Calculated properties

With transition-state theory on r2SCAN+rVV10, we obtain for the reaction Si-O + NH3 → Si-NH2 + H-O of one molecule with one Si-O bond in a-SiOₓ (x = 1.5, Si44O66 model) (one Si–O–Si linkage of 157° picked for low TS energy, reacting bond 1.63 Å, with 3 O and 1 Si on the attacked Si and 2 Si on the leaving O) (remark: not checked against measurements; the glass is a bond-switching model; may be several orders of magnitude too high; the highest of 2 saddles; a higher saddle may lie on the way; no tunnelling or back reaction) a log10(k/s⁻¹) at 25 °C, with the molecule already next to the bond of -9.1 and a log10(r/s⁻¹) for the per-bond rate r at 25 °C and an equilibrium gas pressure of 1 bar of -10.9. Calculations on the reaction Zr-O + NH3 → Zr-NH2 + H-O of one molecule with one Zr-O bond in vitreous Zr2Al2O7 (single 2.03 Å Zr–O bond, a low-TS, low-product choice, attacked Zr linked to 7 O, leaving O linked to 1 Al and 2 Zr at angles of 104° and 129° to the bond) with transition-state theory on r2SCAN+rVV10 (remark: not checked against measurements; a learned potential made the glass; other bonds change too; the search is unsure in glasses with a metal; includes the molecule's move from another atom, where it may react more easily; the attacked bond doesn't fully break; no tunnelling or back reaction) yield a log10(k/s⁻¹) at 400 °C, with the molecule already next to the bond of 3.4 and a log10(k/s⁻¹) at 900 °C, with the molecule already next to the bond of 7.6.